Calculated properties

- low-density amorphous InGaZnO4 (5.53 g/cm³), O atom (bonded to 2 In and 2 Zn; 3.35 Å from the defect) at an O vacancy holding one H (charge +1; as H on metal; the missing O was bonded to 3 In and 1 Ga; nearest metals Ga at 1.9 Å, In at 2.2 Å, In at 2.4 Å, In at 2.6 Å and Zn at 3.3 Å): r²SCAN (remark: such values missed their lab check; a learned potential made the glass; includes a lasting rearrangement of the glass) ¹⁷O quadrupolar coupling constant C_Q -2.70 MHz, quadrupole asymmetry parameter η 0.86